Computed values

Calculations on a sheet of BiSbTe$_{3}$ with DFT-r2SCAN yield a conduction band minimum below the vacuum level of 4.35 eV.

With DFT-PBEsol, we obtain for a sheet of tungsten molybdenum sulfide (W$_{2}$MoS$_{6}$) (uniaxial strain of +4.8% parallel to the shortest primitive vector, no Poisson relaxation) a conduction band minimum below the vacuum level of 4.38 eV.

With r²SCAN+D3(BJ), we obtain for a sheet of InSbSeTe$_{2}$ (remark: doubtful) a conduction band minimum below the vacuum level of 4.22 eV.

With HSE06@PBE, we obtain for a sheet of BiSbSeTe2 (remark: doubtful) a conduction band minimum below the vacuum level of 4.40 eV.